r2SCAN+rVV10 with HSE06 band edges run on TiO2(100) [P42/mnm] on top of Ca4Al6O13(100) finished: valence offset (film less substrate) = -0.799 eV, conduction offset (film less substrate) = -3.02 eV
r2SCAN+rVV10 with HSE06 band edges run on LaOCl(001) on top of GaAs(110), fit 2 finished: valence offset (film less substrate) = -2.79 eV, conduction offset (film less substrate) = 1.50 eV
r2SCAN+rVV10 with HSE06 band edges run on PrOBr(001) on top of Ge(110), fit 4 (remark: 4f levels left out) finished: valence offset (film less substrate) = -3.02 eV, conduction offset (film less substrate) = 1.69 eV
r2SCAN+rVV10 with HSE06 band edges run on Fm-3m K2PtCl6(111) on Fm-3m Cs2TeBr6(111) finished: valence offset (film less substrate) = -1.23 eV, conduction offset (film less substrate) = -0.741 eV
r2SCAN+rVV10 with HSE06 band edges run on AlN(11-20) on top of cubic HfO2(110), fit 3 finished: valence offset (film less substrate) = 1.39 eV, conduction offset (film less substrate) = 1.61 eV
r2SCAN+rVV10 with HSE06 band edges run on R3m MoS2(0001) on P63mc BeO(0001)B, fit 2 finished: valence offset (film less substrate) = 1.94 eV, conduction offset (film less substrate) = -6.24 eV
r2SCAN+rVV10 with HSE06 band edges run on trigonal GeO2(10-10) on top of ScAl3C3(0001) finished: valence offset (film less substrate) = -4.69 eV, conduction offset (film less substrate) = 0.0117 eV
r2SCAN+rVV10 with HSE06 band edges run on CaMg2N2(10-11) on top of CuInS2(101) finished: valence offset (film less substrate) = 0.817 eV, conduction offset (film less substrate) = 2.93 eV
r2SCAN+rVV10 with HSE06 band edges run on SrF2(110) on top of InGaAs2(100) [zincblende (110)] finished: valence offset (film less substrate) = -5.61 eV, conduction offset (film less substrate) = 2.91 eV
r2SCAN+rVV10 with HSE06 band edges run on V2MoO8(010) on top of PbTi3O7(100) finished: valence offset (film less substrate) = -1.11 eV, conduction offset (film less substrate) = -2.44 eV
r2SCAN+rVV10 with HSE06 band edges run on AlSb(100) on top of P(010) finished: valence offset (film less substrate) = -0.00345 eV, conduction offset (film less substrate) = 1.16 eV
r2SCAN+rVV10 with HSE06 band edges run on SrGa2Te4(010) on top of WSe2(0001) finished: valence offset (film less substrate) = 1.00 eV, conduction offset (film less substrate) = 0.432 eV